formula, case, functional, remark, result
clean rutile TiO2(110) slab, "ordered monolayer of the carboxylic acid C13H26O2 (R-COOH → RCOO* + H*, R = dodecyl, H* on a surface anion), 3.49 × 10¹⁴ molecules/cm², 2 per cell", optB88-vdW on rev-vdW-DF2 geometries, not checked against measurements; sensitive to the slab's thickness, grafting energy per molecule from the vapour onto the ungrafted surface (favourable when negative) -3.03 eV
adsorbate-free Ag(111) surface, "ordered monolayer of the sulfonic acid C12H26O3S (R-SO3H → RSO3* + ½ H2, R = dodecyl), 3.47 × 10¹⁴ molecules/cm², 1 per cell", r2SCAN+rVV10 on rev-vdW-DF2 geometries, not checked against measurements, grafting energy per molecule from the vapour onto the ungrafted surface (favourable when negative) -1.98 eV; work function of the bare surface 4.56 eV
clean θ-TaN(0001) slab terminated in Ta, "ordered monolayer of the amine C12H27N (R-NH2 → RNH2*, R = dodecyl), 4.48 × 10¹⁴ molecules/cm², 1 per cell", rev-vdW-DF2, "not checked against measurements; the uncoated surface has a lower, rebuilt form", grafting energy per molecule from the vapour onto the ungrafted surface (favourable when negative) -2.06 eV; grafting energy per unit area from the vapour onto the ungrafted surface (negative = favourable) -9.2 eV/nm²
clean RuAl(110) surface, "ordered monolayer of the carboxylic acid C12H24O3 (R-COOH → RCOO* + ½ H2, R = 11-hydroxyundecyl), 5.32 × 10¹⁴ molecules/cm², 2 per cell", BEEF-vdW on rev-vdW-DF2 geometries, not checked against measurements; r2SCAN+rVV10's magnetism here may be an artefact, grafting energy per molecule from the vapour onto the ungrafted surface (favourable when negative) -1.93 eV; work function of the bare surface 4.91 eV
clean ZrN(100) surface, "ordered monolayer of the amine C4H11N (R-NH2 → RNH2*, R = butyl), 3.82 × 10¹⁴ molecules/cm², 2 per cell", BEEF-vdW on rev-vdW-DF2 geometries, not checked against measurements, grafting energy per molecule from the vapour onto the ungrafted surface (favourable when negative) -0.88 eV; work function of the bare surface 2.70 eV
"hydroxylated wurtzite ZnO(0001), with 5.6 bridging OH per nm²", "ordered monolayer of the aminosilane C8H21NSi (O-H* + R-SiMe2(NMe2) → O-SiMe2R* + HNMe2, R = butyl), 2.77 × 10¹⁴ molecules/cm², 1 per cell", optB88-vdW on rev-vdW-DF2 geometries, not checked against measurements; the polar slab has an unscreened field, grafting energy per molecule from the vapour onto the ungrafted surface (favourable when negative) -1.37 eV
bare β-Ga2O3(010), "ordered monolayer of the thiol C18H38S (R-SH → RS* + H*, R = octadecyl, H* on a surface anion), 2.91 × 10¹⁴ molecules/cm², 2 per cell", optB88-vdW on rev-vdW-DF2 geometries, "not checked against measurements; the uncoated surface has a lower, rebuilt form", grafting energy per molecule from the vapour onto the ungrafted surface (favourable when negative) -4.38 eV
"bare tetragonal SrTiO3(001), TiO2-ended", "ordered monolayer of the alcohol C18H38O (R-OH → RO* + H*, R = octadecyl, H* on a surface anion), 4.95 × 10¹⁴ molecules/cm², 3 per cell", optB88-vdW on rev-vdW-DF2 geometries, "not checked against measurements; protons moved, so the layer isn't quite the equation's product", grafting energy per molecule from the vapour onto the ungrafted surface (favourable when negative) -3.49 eV
clean GaN(10-10) surface, "ordered monolayer of the phosphonic acid C6H2F5O3P (R-PO(OH)2 → RPO3H* + H*, R = pentafluorophenyl, H* on a surface anion), 4.06 × 10¹⁴ molecules/cm², 2 per cell", rev-vdW-DF2, "not checked against measurements; protons moved, so the layer isn't quite the equation's product", grafting energy per molecule from the vapour onto the ungrafted surface (favourable when negative) -4.56 eV; grafting energy per unit area from the vapour onto the ungrafted surface (negative = favourable) -18.5 eV/nm²
clean RuO2(110) surface, "ordered monolayer of the amine C8H19N (R-NH2 → RNH2*, R = octyl), 5.1 × 10¹⁴ molecules/cm², 2 per cell", optB88-vdW on rev-vdW-DF2 geometries, "not checked against measurements; r2SCAN+rVV10's magnetism here may be an artefact; without spin, though the layer may be magnetic", grafting energy per molecule from the vapour onto the ungrafted surface (favourable when negative) -2.28 eV
unmodified HfO2(001) in the monoclinic phase, "ordered monolayer of the phosphonic acid C11H23O3P (R-PO(OH)2 → RPO3H* + H*, R = undec-10-enyl, H* on a surface anion), 3.79 × 10¹⁴ molecules/cm², 1 per cell", rev-vdW-DF2, not checked against measurements; the surface may rebuild to a lower form; includes a rearrangement of the surface, grafting energy per molecule from the vapour onto the ungrafted surface (favourable when negative) -4.22 eV; grafting energy per unit area from the vapour onto the ungrafted surface (negative = favourable) -16.0 eV/nm²
adsorbate-free Ir(111) surface, "ordered monolayer of the alcohol C10H5F17O (R-OH → RO* + ½ H2, R = 1H,1H,2H,2H-perfluorodecyl), 3.14 × 10¹⁴ molecules/cm², 2 per cell", BEEF-vdW on rev-vdW-DF2 geometries, not checked against measurements; a thicker slab probably binds a little more strongly, grafting energy per molecule from the vapour onto the ungrafted surface (favourable when negative) -0.55 eV